Simulation summary

Formula	System	Functional	Remark	Magnetic moment of the Mn solute [μB]
Mn substituting for Co at the Σ9 (221)[1-10] symmetric tilt grain boundary in fluorite CoSi2	0.79 solute atoms per nm²	DFT-r2SCAN	a lower, rearranged form isn't counted; the functionals differ on the solute's moment	1.93
Mn substituting for Ti at the (101) twin boundary in C54 TiSi2	2.49 solute atoms per nm², with a the shortest axis and c the longest	DFT (LDA)	the functionals differ on the solute's moment	0.28
substitutional Mn (Si site) at the (101) twin boundary of NiSi in the MnP structure	with 0.99 solute atoms per square nanometre	DFT (LDA)	a lower structure may exist	3.49
Mn at the grain boundary of a Σ3 (112)[1-10] symmetric tilt bicrystal of fcc Cu	solute in place of Cu, solute density per area 1.6 nm⁻²	DFT (LDA)	-	3.54